| formula | space group | system | method | remark | result |
|---|---|---|---|---|---|
| rhombohedral ordered Mg0.2Zn0.8O | R3m, rhombohedral | - | r2SCAN | - | volume per atom 11.8 Å^3/atom |
| cubic W3Ru | Pm-3m, cubic | - | LDA | - | electronic density of states near the Fermi level (within about 0.2 eV) 0.976 states/eV per atom; mean carrier speed at the Fermi energy 5.861 10⁵ m/s |
| Cd4S3Te | Pm | - | r2SCAN | - | electron band mass 0.14 m_0 |
| PtSSe | R-3m | +5.4% shear strain between [1-100] and [0001] | r2SCAN | - | theoretical band gap E_g 0.28 eV |
| tetragonal InHCl | I4/mmm, tetragonal | - | GLLB-SC | - | theoretical band gap E_g 4.74 eV |
| NbRu3RhAl3 | Amm2 | - | PBEsol | without LO-TO splitting | highest phonon wavenumber at q = 0 (without LO–TO splitting) 344 1/cm |
| alpha-titanium | P6_3/mmc, hexagonal | (10-10) in-plane biaxial strain of -2.4% | GFN1-xTB (tight binding) | without LO-TO splitting | highest phonon wavenumber at q = 0 (without LO–TO splitting) 314 1/cm |
| monoclinic TlVBr6 | C2/m, monoclinic | - | r2SCAN | doubtful | hole effective mass m_h* harmonically averaged over directions 0.850 m_0 |